Relaxed structures from a DFT study of these cases:
- Mo(CO)6 adsorbed on a full inhibitor layer of 1-octanethiol (bound by OctSH → C8H17S* + ½ H2; 6.1 per nm²) on bare W(110)
- the reaction [C8H17S]* + Mo(CO)6 → [C8H17S]Mo(CO)5* + CO at a full inhibitor layer of 1-octanethiol (bound by OctSH → C8H17S* + ½ H2; 6.1 per nm²) on bare W(110)
- the reaction Mo(CO)6 → Mo(CO)5* + CO* at a full inhibitor layer of 1-octanethiol (bound by OctSH → C8H17S* + ½ H2; 6.1 per nm²) on bare W(110)
- Mo(CO)6 adsorbed on a full inhibitor layer of 1-octanethiol (bound by OctSH → C8H17S* + ½ H2; 6.1 per nm²), less one molecule per cell, on bare W(110)
- the reaction Mo(CO)6 → Mo(CO)5* + CO* at a full inhibitor layer of 1-octanethiol (bound by OctSH → C8H17S* + ½ H2; 6.1 per nm²), less one molecule per cell, on bare W(110)
- the reaction [C8H17S]* + Mo(CO)6 → [C8H17S]Mo(CO)5* + CO at a full inhibitor layer of 1-octanethiol (bound by OctSH → C8H17S* + ½ H2; 6.1 per nm²), less one molecule per cell, on bare W(110)

They can include metastable forms and reference structures, such as a clean host or a free molecule. Learned potentials proposed many of the starting structures, and made any amorphous part.

A slab (C70H136MoO6S8W84), relaxed in r2SCAN+rVV10 with the first 42 atoms held:
305
Lattice="12.9382 0 0 -5.9863 11.47 0 0 0 37.5" pbc="T T F"
W 3.862 0.273 6
W 11.586 0.819 6
W 6.373 1.365 6
W 1.159 1.912 6
W 8.883 2.458 6
W 3.669 3.004 6
W -1.545 3.55 6
W 6.179 4.096 6
W 0.965 4.643 6
W 8.69 5.189 6
W 3.476 5.735 6
W -1.738 6.281 6
W 5.986 6.827 6
W 0.772 7.374 6
W 8.497 7.92 6
W 3.283 8.466 6
W -1.931 9.012 6
W 5.793 9.558 6
W 0.579 10.104 6
W -4.635 10.651 6
W 3.09 11.197 6
W 0 0 8.235
W 7.724 0.546 8.235
W 2.51 1.092 8.235
W 10.235 1.639 8.235
W 5.021 2.185 8.235
W -0.193 2.731 8.235
W 7.531 3.277 8.235
W 2.317 3.823 8.235
W 10.042 4.37 8.235
W 4.828 4.916 8.235
W -0.386 5.462 8.235
W 7.338 6.008 8.235
W 2.124 6.554 8.235
W -3.09 7.101 8.235
W 4.635 7.647 8.235
W -0.579 8.193 8.235
W 7.145 8.739 8.235
W 1.931 9.285 8.235
W -3.283 9.832 8.235
W 4.441 10.378 8.235
W -0.772 10.924 8.235
W 1.152 1.924 10.449
W 6.167 4.098 10.45
W 3.866 0.276 10.465
W 11.594 0.809 10.45
W 6.382 1.37 10.494
W 8.886 2.466 10.482
W 3.678 3.002 10.452
W -1.558 3.54 10.491
W 0.967 4.65 10.469
W 8.69 5.181 10.494
W 3.472 5.746 10.456
W -1.735 6.292 10.477
W 5.991 6.829 10.455
W 0.782 7.378 10.473
W 8.495 7.915 10.48
W 3.285 8.47 10.471
W -1.929 8.999 10.496
W 5.788 9.564 10.463
W 0.573 10.108 10.456
W -4.619 10.65 10.458
W 3.088 11.207 10.497
W 0.014 0.016 12.632
W 7.684 0.482 12.617
W 2.516 1.109 12.65
W 5.025 2.173 12.649
W -0.181 2.73 12.622
W 2.34 3.829 12.635
W 10.088 4.45 12.637
W 4.824 4.933 12.64
W 7.329 6.006 12.62
W 2.138 6.557 12.637
W 4.635 7.653 12.646
W -3.299 9.857 12.622
W -0.344 5.459 12.66
W -0.557 8.182 12.672
W 7.149 8.757 12.654
W 1.939 9.301 12.682
W 4.435 10.384 12.655
W -0.766 10.95 12.676
W 10.267 1.634 12.755
W 7.503 3.307 12.752
W -3.088 7.127 12.786
S 9.2 2.999 14.429
S 11.419 0.23 14.512
S 5.702 3.649 14.518
S 0.767 4.108 14.476
S 7.862 7.397 14.546
S 3.036 8.002 14.481
S -2.543 11.329 14.496
S -1.792 7.978 14.738
H -0.896 5.908 15.701
H 0.781 2.075 15.77
H 3.9 2.691 15.796
H 5.907 6.802 15.828
H 5.4 9.697 15.849
H 3.05 6.058 15.897
H 1.443 6.829 15.88
H -3.528 9.593 15.893
H -4.459 11.114 15.898
H 5.402 1.773 16.029
C 4.969 2.778 16.012
H -0.71 3.011 16.044
C 0.381 3.07 15.989
H -2.621 6.138 16.02
C -1.647 6.637 16.011
C 6.978 6.699 16.032
C 2.516 7.009 15.989
H 3.878 10.598 16.013
C -3.461 10.677 16
C 4.968 10.688 16.022
H 9.246 1.353 16.143
H 7.691 2.202 16.084
C 8.773 2.336 16.114
H 7.224 5.634 16.061
H 2.075 3.775 17.109
H 10.29 3.366 17.244
C 0.987 3.694 17.231
H 8.743 4.195 17.2
H 4.776 4.546 17.219
H 3.917 8.039 17.247
H 7.173 8.487 17.213
H -1.719 10.718 17.244
H 6.588 11.395 17.239
H 3.29 0.705 17.33
H 11.143 0.926 17.312
C 9.206 3.203 17.274
C 5.263 3.564 17.275
H 6.339 3.767 17.334
H 0.618 4.721 17.333
C -1.343 7.291 17.349
C 7.431 7.422 17.285
H 8.526 7.382 17.344
C 2.857 7.755 17.263
H 2.288 8.692 17.297
C -2.754 11.082 17.273
C 5.493 11.353 17.278
H -0.296 7.619 17.371
H -1.939 8.207 17.436
H 1.124 1.913 18.446
H -0.423 2.731 18.544
H 3.745 2.661 18.515
C 4.828 2.834 18.542
C 0.661 2.908 18.498
H -1.085 5.469 18.499
H 3.189 6.024 18.506
H -2.706 6.129 18.54
H 1.533 6.592 18.51
C 2.575 6.935 18.52
H 5.746 6.903 18.536
H -3.486 9.446 18.474
H 5.416 9.606 18.539
C -3.448 10.542 18.519
C 5.047 10.639 18.55
H -4.495 10.874 18.529
H 9.249 1.524 18.616
H 5.288 1.837 18.562
H 7.725 2.38 18.604
C 8.812 2.53 18.586
H 7.061 5.747 18.582
C -1.644 6.411 18.556
C 6.841 6.822 18.557
H 3.952 10.565 18.562
H 2.176 3.821 19.738
H 11.154 0.907 19.814
C 9.236 3.293 19.831
H 10.323 3.448 19.815
C 1.098 3.618 19.774
C 5.193 3.585 19.816
H 6.271 3.79 19.818
H 8.79 4.297 19.822
H 0.615 4.602 19.817
H 4.706 4.569 19.816
H 8.478 7.382 19.83
C 7.383 7.469 19.825
C 2.839 7.712 19.805
H 3.87 8.088 19.798
H 7.172 8.547 19.812
H 2.197 8.603 19.825
H -1.715 10.671 19.79
C -2.769 10.979 19.81
C 5.524 11.338 19.816
H 6.619 11.403 19.808
H 3.225 0.605 19.86
C -1.326 7.125 19.864
H -0.255 7.364 19.896
H -1.846 8.092 19.875
H 1.282 1.87 21.022
H -0.31 2.598 21.039
C 0.762 2.839 21.038
H -3.424 9.326 21.026
H 9.266 1.555 21.095
H 5.308 1.844 21.077
H 7.754 2.434 21.136
H 3.745 2.631 21.09
C 8.843 2.568 21.112
C 4.824 2.83 21.086
H -1.218 5.356 21.09
H 7.031 5.772 21.096
H 3.284 6.029 21.072
H -2.786 6.132 21.093
C -1.708 6.339 21.109
H 1.595 6.482 21.061
C 6.824 6.85 21.099
C 2.61 6.897 21.071
H 5.728 6.941 21.1
H 5.426 9.61 21.093
C -3.437 10.423 21.058
H 3.971 10.583 21.104
C 5.067 10.648 21.094
H -4.499 10.703 21.055
H 10.387 3.418 22.343
C 1.107 3.579 22.324
H 2.171 3.847 22.326
H 0.565 4.534 22.348
H 6.642 11.42 22.34
H 3.161 0.526 22.391
H 11.168 0.908 22.371
C 9.298 3.277 22.378
C 5.203 3.566 22.364
H 6.284 3.757 22.369
H 8.87 4.288 22.409
H 4.729 4.557 22.372
C -1.348 7.061 22.4
H -0.268 7.256 22.42
H 8.478 7.36 22.374
C 7.385 7.464 22.373
C 2.815 7.698 22.351
H -1.829 8.048 22.41
H 3.827 8.122 22.359
H 7.192 8.545 22.377
H 2.131 8.559 22.354
H -1.738 10.623 22.371
C -2.801 10.9 22.356
C 5.547 11.343 22.36
H -4.557 10.59 23.549
H 9.32 1.504 23.587
H 1.319 1.827 23.551
H 5.281 1.815 23.604
H -0.287 2.514 23.561
C 8.928 2.526 23.649
H 3.736 2.631 23.622
C 0.776 2.781 23.579
C 4.818 2.808 23.628
H -1.285 5.298 23.624
H 7.025 5.762 23.631
H 3.297 6.034 23.623
H -2.829 6.113 23.634
H 1.598 6.438 23.597
C 6.817 6.839 23.641
C 2.6 6.881 23.618
H 5.724 6.93 23.626
H -3.446 9.245 23.567
H 5.471 9.599 23.607
C -3.491 10.339 23.592
C 5.114 10.636 23.637
H 7.838 2.42 23.7
C -1.748 6.292 23.651
H 4.019 10.571 23.662
O 0.93 11.344 24.465
C 9.447 3.201 24.91
H 10.53 3.345 24.859
C 1.097 3.52 24.871
C 5.211 3.535 24.907
H 2.155 3.792 24.918
H 0.519 4.446 24.948
H 4.765 4.533 24.946
C -1.363 7.005 24.938
C 7.369 7.455 24.919
C 2.773 7.698 24.892
H 2.077 8.542 24.909
C -2.898 10.851 24.894
C 5.621 11.315 24.902
H 6.712 11.395 24.895
H 3.03 0.471 24.951
H 11.209 0.859 24.992
H 6.295 3.661 24.976
H -0.282 7.164 24.992
H 8.455 7.337 24.976
H -1.841 7.986 25.002
H 3.785 8.107 24.965
H 7.155 8.526 24.966
H -1.842 10.574 24.975
H 8.992 4.186 25.052
C 0.822 11.437 25.6
H 0.87 2.911 25.748
H 9.236 2.607 25.801
H 4.881 2.991 25.795
H -1.656 6.436 25.823
H 6.938 6.988 25.807
H 2.59 7.096 25.785
H -3.417 10.444 25.764
H 5.335 10.763 25.798
Mo 6.656 0.029 27.649
C 4.705 0.673 27.606
O 3.631 1.06 27.633
O -0.314 8.459 27.638
C 0.037 9.545 27.626
C 7.208 2.008 27.73
O 7.473 3.116 27.815
C 2.621 10.87 27.772
O 3.699 10.502 27.86
C 0.58 11.466 29.699
O 0.533 11.439 30.839

A slab (C64H136S8W84), relaxed in r2SCAN+rVV10 with the first 42 atoms held:
292
Lattice="12.9382 0 0 -5.9863 11.47 0 0 0 32.5" pbc="T T F"
W 3.862 0.273 6
W 11.586 0.819 6
W 6.373 1.365 6
W 1.159 1.912 6
W 8.883 2.458 6
W 3.669 3.004 6
W -1.545 3.55 6
W 6.179 4.096 6
W 0.965 4.643 6
W 8.69 5.189 6
W 3.476 5.735 6
W -1.738 6.281 6
W 5.986 6.827 6
W 0.772 7.374 6
W 8.497 7.92 6
W 3.283 8.466 6
W -1.931 9.012 6
W 5.793 9.558 6
W 0.579 10.104 6
W -4.635 10.651 6
W 3.09 11.197 6
W 0 0 8.235
W 7.724 0.546 8.235
W 2.51 1.092 8.235
W 10.235 1.639 8.235
W 5.021 2.185 8.235
W -0.193 2.731 8.235
W 7.531 3.277 8.235
W 2.317 3.823 8.235
W 10.042 4.37 8.235
W 4.828 4.916 8.235
W -0.386 5.462 8.235
W 7.338 6.008 8.235
W 2.124 6.554 8.235
W -3.09 7.101 8.235
W 4.635 7.647 8.235
W -0.579 8.193 8.235
W 7.145 8.739 8.235
W 1.931 9.285 8.235
W -3.283 9.832 8.235
W 4.441 10.378 8.235
W -0.772 10.924 8.235
W 0.975 4.634 10.449
W 8.485 7.925 10.448
W 3.866 0.275 10.469
W 11.597 0.81 10.451
W 6.384 1.373 10.499
W 1.155 1.913 10.453
W 8.89 2.469 10.483
W 3.679 2.996 10.457
W -1.545 3.543 10.5
W 6.166 4.102 10.451
W 8.683 5.186 10.5
W 3.47 5.748 10.457
W -1.738 6.281 10.486
W 5.99 6.825 10.453
W 0.763 7.366 10.499
W 3.283 8.471 10.469
W -1.934 9 10.499
W 5.781 9.564 10.457
W 0.583 10.11 10.455
W -4.621 10.651 10.457
W 3.091 11.211 10.499
W 0.019 0.009 12.636
W 7.688 0.486 12.617
W 5.021 2.177 12.644
W -0.187 2.725 12.628
W 2.336 3.828 12.623
W 10.056 4.394 12.611
W 4.827 4.936 12.636
W 7.33 6.011 12.627
W 2.137 6.557 12.625
W -0.533 8.27 12.637
W 7.14 8.758 12.623
W -3.286 9.844 12.624
W 4.435 10.374 12.644
W 2.51 1.102 12.656
W 4.644 7.651 12.656
W 1.958 9.307 12.702
W -0.766 10.958 12.702
W 10.276 1.63 12.774
W 7.504 3.31 12.774
W -0.338 5.454 12.761
W -3.119 7.14 12.759
S -1.405 6.832 14.423
S 11.418 0.204 14.518
S 9.192 2.969 14.466
S 5.71 3.662 14.518
S 0.812 4.009 14.515
S 8.004 7.491 14.517
S 3.059 7.948 14.493
S -2.479 11.304 14.494
H 0.848 1.952 15.77
H 3.934 2.648 15.798
H 3.163 5.934 15.806
H 6.16 6.556 15.759
H 5.351 9.637 15.805
H -4.312 10.456 15.805
H 1.543 6.661 15.888
H -2.916 9.358 15.882
H 5.453 1.752 15.994
C 5.005 2.75 16
H -0.681 2.822 16.012
C 0.407 2.929 15.994
H 7.646 5.618 16.014
C 7.227 6.629 15.991
C 2.613 6.867 15.965
C -3.23 10.402 15.963
H 3.853 10.569 15.994
C 4.945 10.634 16.002
C -1.774 6.239 16.143
H 9.199 1.281 16.159
H 7.686 2.209 16.159
C 8.774 2.286 16.156
H -1.359 5.23 16.173
H -2.863 6.17 16.174
H 2.932 0.645 17.237
H 10.38 3.225 17.234
H 2.045 3.649 17.181
H 8.886 4.144 17.232
H 4.789 4.49 17.237
H -0.142 7.193 17.173
H 4.054 7.82 17.233
H -1.625 8.128 17.167
H 7.071 8.41 17.179
H 6.585 11.252 17.241
H 11.184 0.845 17.315
C 9.29 3.127 17.301
C 5.301 3.52 17.271
C 0.954 3.557 17.26
H 6.372 3.752 17.319
C -1.231 7.11 17.255
C 7.514 7.409 17.258
C 2.986 7.565 17.256
H 2.446 8.518 17.322
H -1.69 11.015 17.322
C -2.785 11.052 17.257
C 5.488 11.258 17.272
H 0.575 4.583 17.351
H 8.595 7.568 17.351
H 3.254 5.786 18.45
H -4.485 10.455 18.446
H 1.009 1.764 18.466
H 5.398 1.781 18.537
H 3.824 2.544 18.506
H -0.506 2.638 18.546
C 0.583 2.775 18.516
C 4.899 2.759 18.531
H 7.409 5.687 18.544
H 1.634 6.439 18.503
H 5.913 6.592 18.459
C 2.692 6.728 18.498
C 7.003 6.707 18.513
H -3.15 9.327 18.5
H 5.301 9.502 18.513
C -3.389 10.397 18.496
H 3.898 10.547 18.538
C 4.996 10.556 18.533
C 8.908 2.509 18.644
C -1.615 6.509 18.603
H 9.306 1.488 18.698
H 7.817 2.407 18.697
H -1.231 5.481 18.662
H -2.709 6.416 18.657
H 2.829 0.628 19.793
H 11.228 0.806 19.803
C 9.4 3.307 19.844
H 10.493 3.407 19.796
C 1.033 3.465 19.797
C 5.242 3.513 19.81
H 2.124 3.589 19.788
H 6.309 3.77 19.806
H 9.005 4.33 19.794
H 0.621 4.483 19.82
H 4.709 4.472 19.821
C -1.121 7.295 19.809
H -0.029 7.383 19.772
C 7.387 7.433 19.796
C 3.025 7.459 19.792
H 8.476 7.568 19.819
H 4.089 7.729 19.792
H -1.509 8.321 19.767
H 2.478 8.411 19.82
H 6.966 8.448 19.787
C -2.9 11.031 19.792
H -1.803 10.991 19.823
C 5.506 11.211 19.811
H 6.604 11.181 19.822
H 1.022 1.709 21.048
H 3.252 5.707 21.024
H 1.643 6.386 21.046
H 5.856 6.569 21.044
C 2.706 6.659 21.047
H -3.205 9.307 21.045
H -4.559 10.411 21.019
C -3.462 10.374 21.045
H 5.46 1.78 21.068
H 3.851 2.467 21.078
H -0.481 2.603 21.055
C 0.61 2.727 21.06
C 4.916 2.735 21.077
H -1.159 5.609 21.141
H 7.369 5.69 21.052
H -2.635 6.546 21.138
C -1.541 6.639 21.118
C 6.946 6.704 21.057
H 5.217 9.499 21.083
H 3.868 10.611 21.07
C 4.965 10.567 21.08
H 9.397 1.647 21.209
H 7.911 2.571 21.208
C 9.003 2.671 21.168
H 2.746 0.606 22.344
C 1.027 3.431 22.344
H 0.617 4.449 22.35
C 3.037 7.398 22.337
C 7.357 7.41 22.342
H 8.446 7.546 22.349
H 4.104 7.654 22.346
C -2.967 11.013 22.336
H 11.231 0.811 22.354
C 9.483 3.443 22.389
C 5.244 3.494 22.355
H 10.577 3.543 22.354
H 2.119 3.554 22.359
H 6.306 3.773 22.355
H 4.693 4.444 22.365
H 9.092 4.469 22.351
C -1.078 7.372 22.369
H 0.015 7.462 22.36
H -1.464 8.399 22.358
H 2.502 8.357 22.357
H 6.934 8.424 22.357
H -1.869 10.989 22.359
C 5.489 11.211 22.356
H 6.585 11.161 22.364
H 0.971 1.676 23.583
H 5.493 1.773 23.618
H 3.869 2.419 23.607
H -0.513 2.596 23.583
C 0.578 2.7 23.602
C 4.926 2.712 23.623
H -1.141 5.644 23.641
H 3.216 5.638 23.557
H 7.372 5.657 23.581
H 1.629 6.36 23.584
H 5.849 6.51 23.581
H -2.616 6.579 23.64
C 2.698 6.603 23.591
C -1.523 6.672 23.647
C 6.935 6.663 23.6
H -3.226 9.284 23.585
H 5.169 9.497 23.609
H -4.609 10.346 23.552
C -3.514 10.341 23.589
H 3.848 10.64 23.622
C 4.943 10.569 23.625
H 9.466 1.768 23.731
H 7.982 2.693 23.727
C 9.074 2.791 23.703
H 2.618 0.57 24.934
C 1.005 3.394 24.888
H 2.093 3.491 24.94
C 5.222 3.488 24.9
C 9.55 3.559 24.929
H 10.64 3.643 24.942
H 0.586 4.402 24.948
H 4.647 4.417 24.938
H 9.146 4.576 24.937
C 3.052 7.332 24.879
C -1.075 7.382 24.917
C 7.336 7.372 24.886
H 4.126 7.532 24.937
H 8.421 7.491 24.948
H 2.538 8.296 24.938
H 6.896 8.372 24.937
C -3.04 10.998 24.878
H -1.949 10.997 24.941
H 6.587 11.109 24.936
C 5.497 11.19 24.9
H 11.236 0.783 24.963
H 6.28 3.759 24.961
H 0.015 7.454 24.963
H -1.472 8.399 24.959
H 0.676 2.842 25.77
H 4.975 2.906 25.789
H 2.774 6.75 25.76
H 7.01 6.818 25.768
H -1.412 6.855 25.811
H -3.426 10.48 25.759
H 5.098 10.702 25.791
H 9.242 3.07 25.855

A slab (C70H136MoO6S8W84), relaxed in r2SCAN+rVV10 with the first 42 atoms held:
305
Lattice="12.9382 0 0 -5.9863 11.47 0 0 0 37.5" pbc="T T F"
W 3.862 0.273 6
W 11.586 0.819 6
W 6.373 1.365 6
W 1.159 1.912 6
W 8.883 2.458 6
W 3.669 3.004 6
W -1.545 3.55 6
W 6.179 4.096 6
W 0.965 4.643 6
W 8.69 5.189 6
W 3.476 5.735 6
W -1.738 6.281 6
W 5.986 6.827 6
W 0.772 7.374 6
W 8.497 7.92 6
W 3.283 8.466 6
W -1.931 9.012 6
W 5.793 9.558 6
W 0.579 10.104 6
W -4.635 10.651 6
W 3.09 11.197 6
W 0 0 8.235
W 7.724 0.546 8.235
W 2.51 1.092 8.235
W 10.235 1.639 8.235
W 5.021 2.185 8.235
W -0.193 2.731 8.235
W 7.531 3.277 8.235
W 2.317 3.823 8.235
W 10.042 4.37 8.235
W 4.828 4.916 8.235
W -0.386 5.462 8.235
W 7.338 6.008 8.235
W 2.124 6.554 8.235
W -3.09 7.101 8.235
W 4.635 7.647 8.235
W -0.579 8.193 8.235
W 7.145 8.739 8.235
W 1.931 9.285 8.235
W -3.283 9.832 8.235
W 4.441 10.378 8.235
W -0.772 10.924 8.235
W 3.687 3.005 10.416
W 6.177 4.1 10.441
W 0.985 4.629 10.441
W 3.473 5.755 10.428
W 5.998 6.835 10.437
W 8.474 7.93 10.422
W 5.785 9.572 10.423
W -4.631 10.648 10.432
W 3.879 0.291 10.492
W 11.584 0.818 10.482
W 6.362 1.355 10.506
W 1.166 1.918 10.476
W 8.877 2.464 10.503
W -1.538 3.536 10.546
W 8.7 5.198 10.507
W -1.743 6.279 10.478
W 0.767 7.347 10.467
W 3.271 8.484 10.482
W -1.932 9.018 10.485
W 0.572 10.096 10.532
W 3.088 11.213 10.498
W 2.586 1.119 12.617
W 2.405 3.808 12.592
W 4.85 4.947 12.583
W 7.289 6.031 12.624
W 4.621 7.678 12.602
W -0.621 8.14 12.615
W 7.098 8.796 12.622
W -3.353 9.804 12.582
W 6.905 11.454 12.594
W 7.797 0.488 12.736
W 5.09 2.265 12.72
W -0.059 2.743 12.739
W 7.595 3.322 12.679
W 10.094 4.403 12.717
W -0.258 5.413 12.737
W 2.152 6.522 12.651
W -3.214 7.193 12.724
W 1.863 9.243 12.71
W 4.433 10.343 12.691
W 10.256 1.653 12.838
W -0.763 10.962 13.062
C 5.966 1.086 14.218
C 2.973 11.139 14.156
S -1.965 5.945 14.323
C -0.142 9.378 14.328
S 12.046 1.204 14.488
S 9.143 3.043 14.515
S 1.082 4.343 14.522
S 7.976 7.538 14.504
S 3.215 7.666 14.519
S -2.759 11.142 14.477
S 5.593 3.902 14.6
O -0.754 8.32 14.721
O 3.955 10.568 14.765
O 6.265 1.321 15.439
Mo 0.905 10.746 15.636
H 4.368 6.025 15.799
H 4.323 2.321 15.945
H 3.596 3.945 15.95
H 6.232 6.666 15.875
H -4.17 9.903 15.946
H 5.586 10.848 15.912
H -5.626 11.255 15.915
H 7.68 5.675 16.028
C 7.308 6.703 16.037
C 12.295 0.178 16.058
H 1.38 2.608 16.114
C 4.524 3.385 16.052
C -2.181 5.63 16.104
C 3.6 6.745 16.077
C -3.205 10.391 16.099
H 9.616 1.463 16.216
H 7.926 2.005 16.21
C 8.963 2.335 16.245
H -0.262 3.263 16.213
C 0.795 3.528 16.195
H 9.689 5.461 16.212
H -2.452 9.614 16.24
H -1.666 4.681 16.254
H 2.685 6.215 16.323
C 1.242 8.945 16.257
O 1.194 7.926 16.815
H -0.618 6.889 16.864
H -2.184 7.637 16.879
H 2.053 0.724 17.022
C -1.669 6.69 17.052
H 3.558 8.667 17.065
C -0.253 10.429 17.144
H 6.335 3.407 17.187
C 4.008 7.683 17.21
H 5.087 7.856 17.192
H 7.24 8.473 17.242
C 2.117 10.994 17.195
C -3.213 11.396 17.232
H 3.75 0.408 17.294
H 11.357 1.641 17.344
C 5.29 3.707 17.322
C 7.693 7.474 17.285
H 8.775 7.634 17.304
C 12.137 0.876 17.388
C 9.222 3.216 17.444
H 8.611 4.123 17.389
C 1.197 4.363 17.394
H 2.268 4.576 17.364
H 0.687 5.331 17.378
H 10.264 3.536 17.483
H 5.303 4.793 17.468
H 0.121 1.398 17.638
O -0.717 10.092 18.163
O 2.635 10.891 18.229
H 6.426 10.47 18.44
H 4.78 11.04 18.426
H 4.993 1.96 18.542
C -1.882 6.208 18.486
H 2.493 6.925 18.512
C -3.55 10.699 18.549
C 5.812 11.374 18.521
C 4.751 3.029 18.58
H 3.657 3.091 18.609
H -1.394 5.233 18.608
H 7.712 5.768 18.601
H 6.185 6.612 18.57
C 7.268 6.771 18.569
C 3.57 7.115 18.556
H -3.069 9.717 18.56
H -4.625 10.508 18.596
C 8.906 2.483 18.747
H 1.395 2.655 18.687
C 0.889 3.629 18.697
H -2.949 6.022 18.659
H 4.038 6.135 18.711
H 9.462 1.543 18.784
H 7.846 2.201 18.773
H -0.184 3.406 18.753
H -0.287 7.323 19.422
H -1.831 8.128 19.477
C -1.36 7.144 19.57
H 3.363 8.974 19.614
H 3.963 0.12 19.762
H 2.44 0.989 19.809
C 5.323 3.651 19.849
H 6.418 3.682 19.782
C 7.663 7.542 19.822
H 8.749 7.698 19.831
C 3.853 8.006 19.757
H 4.927 8.215 19.832
H 7.221 8.546 19.784
C -3.109 11.453 19.796
C 12.03 0.564 19.874
H 11.51 1.531 19.895
H 10.335 3.562 19.935
H 8.743 4.281 19.932
C 1.312 4.381 19.949
H 2.395 4.552 19.931
H 5.006 4.7 19.905
H 0.157 0.805 19.976
C 9.265 3.317 19.968
H 0.851 5.376 19.96
H -1.182 5.566 21.026
C -1.62 6.571 20.959
H 2.278 7.187 20.965
C 3.359 7.363 21.047
H -3.085 9.687 21.011
H 6.067 10.221 21.039
H 4.519 11.034 21.024
H 5.339 1.93 21.146
H 3.825 2.808 21.144
C 4.915 2.942 21.133
H 7.663 5.837 21.133
H -2.701 6.424 21.089
H 3.81 6.366 21.149
H 6.145 6.7 21.094
C 7.232 6.846 21.105
H -4.579 10.588 21.11
C -3.489 10.706 21.067
C 5.6 11.214 21.076
H 1.371 2.617 21.18
H -0.156 3.466 21.227
C 0.932 3.623 21.213
H 9.436 1.64 21.306
C 8.953 2.624 21.287
H 7.875 2.43 21.352
H 0 7.523 22.014
H -1.493 8.436 22.037
C -1.089 7.417 22.108
H 3.148 9.141 22.243
C 3.643 8.164 22.308
H 7.21 8.611 22.338
C -3.002 11.366 22.348
H -1.907 11.448 22.325
C 11.945 0.425 22.392
H 0.093 0.582 22.431
H 2.611 0.928 22.397
H 11.504 1.43 22.414
H 10.488 3.603 22.436
C 5.337 3.696 22.387
H 6.421 3.87 22.368
H 4.881 4.695 22.377
C 7.629 7.596 22.368
H 8.718 7.73 22.386
H 4.718 8.375 22.374
C 9.403 3.437 22.493
C 1.357 4.314 22.498
H 2.449 4.43 22.51
H 8.953 4.437 22.45
H 0.951 5.333 22.516
H -1.044 5.804 23.529
C -1.432 6.828 23.472
H 2.117 7.227 23.489
H -3.066 9.582 23.538
H 7.571 5.874 23.647
H 3.679 6.461 23.614
H -2.521 6.733 23.556
H 6.086 6.792 23.626
C 7.177 6.897 23.642
C 3.188 7.441 23.569
H 5.926 10.109 23.582
H -4.523 10.537 23.615
C -3.43 10.614 23.6
H 4.427 11.001 23.605
C 5.516 11.124 23.626
H 5.443 2.002 23.707
H 1.316 2.548 23.723
H 3.882 2.788 23.679
C 4.96 2.987 23.681
H -0.181 3.447 23.72
C 0.909 3.567 23.747
C 9.061 2.788 23.827
H 9.508 1.788 23.865
H 7.977 2.634 23.883
C -0.896 7.647 24.637
H 0.194 7.721 24.598
H -1.291 8.666 24.619
H 2.958 9.179 24.846
C 11.925 0.319 24.929
C 5.334 3.78 24.926
H 4.846 4.759 24.927
C 7.607 7.616 24.914
C 3.467 8.211 24.851
H 7.207 8.633 24.947
C -2.94 11.258 24.888
H -1.848 11.313 24.908
H 0.076 0.403 24.99
H 2.668 0.809 24.986
H 11.517 1.33 25.006
C 9.531 3.611 25.019
H 10.615 3.755 24.992
H 6.411 3.957 24.974
C 1.322 4.259 25.038
H 9.073 4.604 25.016
H 8.696 7.694 24.974
H 4.537 8.404 24.969
H 2.409 4.358 25.098
H 0.898 5.265 25.095
H -1.164 7.203 25.598
H 3.128 7.66 25.731
H 5.039 3.259 25.839
H 7.259 7.092 25.807
H -3.263 10.696 25.767
H 5.598 11.224 25.799
H 0.988 3.704 25.917
H 9.281 3.131 25.967
